Simulation summary

CsAgO (I4/mmm) / PBEsol / Voigt–Reuss–Hill shear modulus: 8.98 GPa / isotropic Young's modulus in the Voigt–Reuss–Hill (VRH) scheme: 24.01 GPa / C11: 40.62 GPa / C12: 17.15 GPa / C13: 14.74 GPa